DFT results

r2SCAN gives cubic LiCoBe4 in No. 216 a net spin moment of 0.00 Bohr magnetons per atom.
a test of r²SCAN+U's magnetic order (no splitting calculated) predicts that monoclinic Mn2HF3 in No. 4 has an average altermagnetic spin splitting (HSE06) of 0.000 eV.
r2SCAN gives tetragonal BaMgCdAs2 in No. 119 a net spin moment of 0.00 Bohr magnetons per atom.
r²SCAN+rVV10 predicts that hexagonal Ca2SBr2 in No. 194 has a crystallographic density Dx of 3.21 g/cm3, a signed distance to the hull of all other phases (positive above) of 54 meV per atom and a crystal binding energy relative to isolated atoms of 4.41 eV atom⁻¹.
r²SCANh gives tetragonal NaZnAs in No. 129 a mean atomic volume of 20.1 A^3/atom.
r²SCAN0 gives rhombohedral LiSrF3 in No. 167 a mean atomic volume of 11.1 A^3/atom.
r²SCAN+U+rVV10 predicts that orthorhombic CsTiBr4 in No. 63 has a mean atomic volume of 34.4 A^3/atom.
r2SCAN predicts that monoclinic CuInO(AsO4) in No. 15 has a maximum local moment m_max of 0.66 μ_B, a magnetic polarization J of 0.00 T and a magnetic energy difference ΔE = E_other − EFM (lowest-energy other order) of -12.4 meV per magnetic atom.
DD-RSH-CAM with spin-orbit coupling gives orthorhombic Na3AlAs2 in No. 72 a theoretical energy band gap of 2.07 eV.
r2SCAN predicts that orthorhombic LaWMo3N5 in No. 47 has a mean atomic volume of 12.4 A^3/atom.
r2SCAN predicts that orthorhombic EuPdIn2 in No. 63 has a net spin moment of 1.77 Bohr magnetons per atom.
r2SCAN gives SrCaAuN in Cmcm a net spin moment of 0.00 Bohr magnetons per atom.
PBE gives tetragonal BaLa3O4Cl4 in No. 99 a crystallographic density Dx of 5.05 g/cm3, a signed distance to the hull of all other phases (positive above) of 120 meV per atom, a crystal binding energy relative to isolated atoms of 5.58 eV atom⁻¹ and a DOS at the Fermi level of 0.65 per eV per atom.
r²SCAN+rVV10 gives tetragonal NaCuO in No. 123 a shear modulus of elasticity of 41 GPa and a Young's modulus E of 103 GPa.
r2SCAN gives triclinic CaMo2O7 in No. 2 a net spin moment of 0.00 Bohr magnetons per atom.
PBE gives cubic Er4Mg3In in No. 229 (non-spin-polarized) a formation energy of -0.19 eV atom⁻¹.